Calculated properties

formula	symmetry	case	theory	remark	result
Si	-	substitutional N neighboring substitutional Pt, overall spin moment 0 μB when the defect charge is +1, 1 μB when it is 0	DD-r2SCAN	one charge is never the lowest (negative U); such values missed their lab check	relaxation energy in charge state +1, from the equilibrium geometry of charge state 0 0.12 eV; Huang–Rhys factor in charge state +1, starting from the geometry of charge state 0 5.4; effective phonon energy ħΩ in charge state +1, along the +1/0 configuration coordinate 22 meV; relaxation energy in charge state 0, from the equilibrium geometry of charge state +1 0.12 eV; Huang–Rhys factor in charge state 0, starting from the geometry of charge state +1 5.4; effective phonon energy ħΩ in charge state 0, along the +1/0 configuration coordinate 22 meV
3C-SiC	F-43m, no. 216	Be atom occupying a Si lattice site, overall spin moment 1 μB when the defect charge is -1, 0 μB when it is -2	HSE	such values missed their lab check	relaxation energy in charge state -1, from the equilibrium geometry of charge state -2 0.53 eV; Huang–Rhys factor in charge state -1, starting from the geometry of charge state -2 9.0; effective phonon energy ħΩ in charge state -1, along the -1/-2 configuration coordinate 54 meV; relaxation energy in charge state -2, from the equilibrium geometry of charge state -1 0.74 eV; Huang–Rhys factor in charge state -2, starting from the geometry of charge state -1 9.5; effective phonon energy ħΩ in charge state -2, along the -1/-2 configuration coordinate 74 meV